monoclinic HgZn2Se3 (Cc, monoclinic), Bi incorporated on the Hg sublattice (Bi(Hg)), 1 in 6 by r2SCAN+SOC => calculated largest spacing between adjacent energy levels near the Fermi level 0.944 eV, calculated E_LUMO − E_HOMO 0.000 eV
orthorhombic In3AsSb2(100) slab (Cmc21, orthorhombic), 8.7 Å film by PBEsol => specific surface energy 0.45 J m-2
Zr12PdIn3 (P4/mmm), Ti substituting for Zr (site 3 of 5), 8.33% Ti by BLYP => density of states within about 0.4 eV of the Fermi energy 1.117 states/eV per atom
trigonal HKNaP (#156), Rb-for-K substitution, substitution level 1/18 by r2SCAN => unit-cell parameter a 4.971 angstrom, c-axis lattice parameter 4.332 angstrom, mean dopant-site bond length (CN = 3) 3.005 angstrom, relative change in mean atomic volume 0.455 %
monoclinic ordered In0.125Al0.875P0.625As0.375 (Cm, monoclinic), neutral vacant Al site (Va(Al)) (site 7 of 7), 32-atom cell by r2SCAN (remark: doubtful: the cell, or its vacuum, may be too small for this result) => max. atomic spin moment ms 0.243 μ_B
tetragonal ZrPd3(100) slab (I4/mmm, tetragonal), 5.9 Å film by PBEsol+DMFT => largest local d moment surviving at long times in the paramagnet 0.026 μ_B, instantaneous d-shell moment (maximum over sites) 0.774 μ_B, m*/m_band 1.014
hexagonal Y6PdIn2 (P-62m, hexagonal) by r2SCAN+SOC => density of states within about 0.4 eV of the Fermi energy 1.284 states/eV per atom
monoclinic CdZnGeO4 (Cm, monoclinic) by r2SCAN-L => calculated largest spacing between adjacent energy levels near the Fermi level 0.798 eV, calculated E_LUMO − E_HOMO 0.798 eV
monoclinic Pd2Sb (Cc, monoclinic), Ge incorporated on the Sb sublattice (Ge(Sb)) (9-fold site), 1 in 12 by r2SCAN => unit-cell parameter a 3.436 angstrom, lattice constant b 17.46 angstrom, c-axis lattice parameter 6.951 angstrom, mean dopant-site bond length (CN = 9) 2.638 angstrom, relative change in mean atomic volume -1.164 %
tetragonal Ca2IrSn8 (P4/mmm, tetragonal), neutral antisite Ca on the Sn sublattice (Ca(Sn)) (site 3 of 3), 33-atom cell, from the pure elements by HSE06 (remark: doubtful: it includes the strain energy of another functional's geometry) => defect formation energy -0.79 eV
tetragonal Sc5ZrIn4(110) slab (P4/mmm, tetragonal), 9.3 Å film by HSE06 (remark: doubtful: it includes the strain energy of another functional's geometry) => specific surface energy 1.09 J m-2
rhombohedral NiGeO3(11-20) slab (R-3, rhombohedral), 7.4 Å film by r2SCAN => EA 5.17 eV
monoclinic BaPbHgO2Br2 (Cm, monoclinic) by GAM => calculated largest spacing between adjacent energy levels near the Fermi level 2.610 eV, calculated E_LUMO − E_HOMO 2.610 eV
rhombohedral Sc6InN7 (R-3, rhombohedral), neutral vacant N site (Va(N)) (next to 1 In and 5 Sc), 28-atom cell, from the pure elements by r2SCAN => defect formation energy 3.41 eV
γ-InSe (R3m), V substituting for Se (site 1 of 2), 1 in 14 by DD-r2SCANH (remark: doubtful: the k-mesh, or the interpolation on it, may be too coarse) => calculated largest spacing between adjacent energy levels near the Fermi level 1.115 eV, calculated E_LUMO − E_HOMO 1.115 eV; vs measured: undoped InSe (γ, R3m): band gap = 1.25 eV (single crystal, 298 K, PL peak energy, exfoliated multilayer flake about 20 nm thick, photoluminescence)
hexagonal Fe3GaSi2 (P6/mmm, hexagonal), Co incorporated on the Fe sublattice (Co(Fe)), 16.7% Co by optB86b-vdW => density of states within about 0.4 eV of the Fermi energy 0.693 states/eV per atom, spin polarization around the Fermi energy -53.84 %, net spin magnetization integrated over the cell 6.981 μ_B, max. atomic spin moment ms 1.466 μ_B
Ta2NbWSi8 (P2/m), neutral Nb-on-Ta antisite (site 2 of 2), 24-atom cell, from the pure elements by PBEsol => defect formation energy -0.16 eV
cubic Ti3Zn3N (Fd-3m, cubic), Sn incorporated on the Ti sublattice (Sn(Ti)), 1 in 12 by MACE-MPA-0 (machine-learned potential) => substitution energy 2.66 eV
rhombohedral ordered MgSe0.25Te0.75 (R3m, rhombohedral), Br incorporated on the Se sublattice (Br(Se)), 1 in 4 by r2SCAN => substitution energy 1.73 eV
trigonal Co2NiCu (P3m1, trigonal) by PBEsol+DMFT => largest local d moment surviving at long times in the paramagnet 0.777 μ_B, instantaneous d-shell moment (maximum over sites) 1.598 μ_B, m*/m_band 2.133
orthorhombic ordered W0.5Mo0.5(010) slab (Cmme, orthorhombic), 6.7 Å film by optB88-vdW (remark: doubtful: it includes the strain energy of another functional's geometry) => specific surface energy 3.33 J m-2
trigonal ordered Sn0.6Ge0.4S0.4Se1.6 (P-3m1, trigonal), P incorporated on the S sublattice (P(S)), 1 in 6 by rVV10 => substitution energy 1.66 eV
ScSeS (C2/m), neutral Sc vacancy, 36-atom cell, from the pure elements by r2SCAN => defect formation energy 6.66 eV
orthorhombic Sn3ZnO4 (Amm2, orthorhombic), Cd incorporated on the Zn sublattice (Cd(Zn)) (site 1 of 2), 1 in 4 by r2SCAN+rVV10 => substitution energy 0.32 eV
triclinic AgZnInS3 (P1, triclinic) by vdW-DF2 => volume 25.4 Å³ per atom
BaSrAg2Te2F2 (P4mm), Cl substituting for F, 1 in 8 by r2SCAN => unit-cell parameter a 4.472 angstrom, c-axis lattice parameter 9.839 angstrom, mean dopant-site bond length (CN = 4) 2.866 angstrom, relative change in mean atomic volume 2.757 %
Nb4AlGeC2 (P-6m2) by PBEsol => B0 193 GPa
trigonal ZrTi2N3 (P-3m1, trigonal) by r2SCAN => density of states within about 0.4 eV of the Fermi energy 0.383 states/eV per atom
Au4Ag (C2/m), (110) surface, 3.4 Å film by r2SCAN+SOC (remark: doubtful) => density of states within about 0.2 eV of the Fermi energy 0.388 states/eV per atom
monoclinic ordered CaIrGa0.5Al0.5(001) slab (C2/c, monoclinic), 8.3 Å film by r2SCAN+D3(BJ)+SOC => vacuum work function 3.54 eV
rhombohedral Mg5Al9 (R-3m, rhombohedral), Pb incorporated on the Al sublattice (Pb(Al)) (site 1 of 3), 1 in 36 by MACE-MPA-0 (machine-learned potential) => substitution energy 0.75 eV
Pd7B3 (P63mc) by r2SCAN => unit-cell parameter a 7.638 angstrom, c-axis lattice parameter 4.878 angstrom